Simulation summary

Within PBEsol, a freestanding sheet of HfZrS₂Te₂ (remark: doubtful) is found to have a workfunction of 4.6 eV.
Within r²SCAN, marcasite-type RuAs₂(100) (Pnnm, no. 58) (11.0 Å thin film) is found to have a workfunction of 4.9 eV.